DFT results

formula & symmetry & case & theory & remark & result \\
\hline
orthorhombic MoNi2 intermetallic & Cmcm, #63 & (001) facet, 10.4 Å film & GGA-PBEsol & - & N(E) within ~0.2 eV of EF 0.784 states/eV per atom \\
Rh5Al & Cmmm & (010) surface, 11.4 Å film & DFT-LDA & doubtful: it includes the strain energy of another functional's geometry & surface formation energy 2.92 J/m^2 \\
monoclinic Pt3V2S3Se7 & Cm, #8 & - & r2SCAN+D3(BJ) & - & mean layer spacing 5.740 Å \\
triclinic ordered Sn1.5Ge1.5Cl8 & P1, #1 & - & HSE06 hybrid DFT & doubtful: it includes the strain energy of another functional's geometry & Sn3Cl8–Ge3Cl8 mixing energy (P21/c endmembers as reference) 6.912 meV/atom \\
La6Pd9Au3Si2Sb10 & C222 & close pair & optB88-vdW & doubtful: it includes the strain energy of another functional's geometry & energy of the pair relative to the two isolated defects -0.324 eV \\
LaYGeSe & R3m & - & r2SCAN meta-GGA & - & a-axis length 4.265 Å; unit-cell parameter c 21.02 Å; calculated density 5.708 g/cm^3; average nearest-neighbor distance ⟨dNN⟩ 2.968 Å; minimum distance between any two atoms 2.926 Å \\
Sc2TiO5 & Cmcm & - & GGA-PBEsol & - & electron effective mass m* 2.97 m0 \\
Co4Ni & I4/m & (110) surface, 3.9 Å film & GGA-PBEsol & - & surface formation energy 3.08 J/m^2 \\